Simulation summary

[OFR2] ordered FeCo2In0.75Ga0.25 [Pm-3m] (remark: doubtful: it includes the strain energy of another functional's geometry): mixing enthalpy with respect to Fm-3m FeCo2Ga and Fm-3m FeCo2In = 5.525 meV/atom